Within optB88-vdW//r2SCAN+rVV10, the reaction Al(iBu)3 → Al(iBu)2* + iBu* (Al(iBu)3 = triisobutylaluminium) at a full inhibitor layer of aniline (bound by aniline → C6H6N* + ½ H2; 2.7 per nm²) on bare W(110) surface (1.48 nm² supercell) (remark: not checked against measurements; an unconfirmed saddle) is found to have a ΔE‡ relative to the separated reactants of 1.70 eV, a barrier height measured from the adsorbed state of 3.24 eV and a ΔE‡ shift of the TS level by the inhibitor (inhibited − uninhibited, best site on each) of 4.26 eV. Within r2SCAN+rVV10, the reaction MoOCl4 → MoOCl3* + Cl* at a full inhibitor layer of 3-hexyne (bound by hexyne → C6H9* + ½ H2; 2.8 per nm²), less one molecule per cell, on pristine TiN(100) (1.78 nm² supercell) (remark: not checked against measurements; its electronic state is in doubt) is found to have a ΔE‡ relative to the separated reactants of -4.81 eV, a barrier height measured from the adsorbed state of 0.62 eV, a ΔE‡ shift of the TS level by the inhibitor (inhibited − uninhibited, best site on each) of 0.64 eV and a reaction energy to the adsorbed products, relative to the separated reactants of -4.98 eV. Within HSE06-D3(BJ)//r2SCAN+rVV10, the reaction O-H* + MoO2(acac)2 → O-MoO2(acac)* + Hacac (MoO2(acac)2 = bis(acetylacetonato)dioxomolybdenum) at a full inhibitor layer of aniline (bound by aniline + OH* → C6H6N* + H2O; 4.5 per nm²), less one molecule per cell, on a-Al2O3 (7.2 OH/nm²) (1.11 nm² supercell) (remark: not checked against measurements; a higher saddle may lie on the way; one patch of a glass that a learned potential made; the slab has a lower form; the top may be a constrained point on the way into the layer) is found to have a ΔE‡ relative to the separated reactants of 3.07 eV. Within rev-vdW-DF2//r2SCAN+rVV10, the reaction O-H* + Hf(NMe2)4 → O-Hf(NMe2)3* + HNMe2 (Hf(NMe2)4 = tetrakis(dimethylamido)hafnium) at a full inhibitor layer of dichlorodimethylsilane (bound by SiMe2Cl2 + H* → SiC2H6Cl* + HCl; 3.3 per nm²) on amorphous HfO2 with 6.7 OH per nm² (1.19 nm² cell) (remark: not checked against measurements; one patch of a glass that a learned potential made) is found to have a ΔE‡ relative to the separated reactants of 1.66 eV, a barrier height measured from the adsorbed state of 2.23 eV and a ΔE‡ shift of the TS level by the inhibitor (inhibited − uninhibited, best site on each) of 3.33 eV.